Simulation summary

crystal & case & functional & remark & charge transition level (CTL) 0/-1 with the β-Ga2O3 VBM set to zero [eV] & transition level below conduction band of β-Ga2O3 (0/-1) [eV] & (0/-1) charge transition level above the VBM of amorphous Al2O3 [eV] & trap depth below the conduction band of amorphous Al2O3, 0/-1 transition [eV] \\
\hline
interstitial H near the interface of amorphous Al2O3 on β-Ga2O3(-201) & on the a-Al2O3 side, 1.1 Å from interface 2, bonds: 1 O at charge +1, 1 Ga at charge -1 & HSE06 & one site in one model; a metastable level; the H stays a proton, with its electrons on the stack's own atoms; this method missed its lab check & 2.60 & 1.59 & 1.89 & 3.55 \\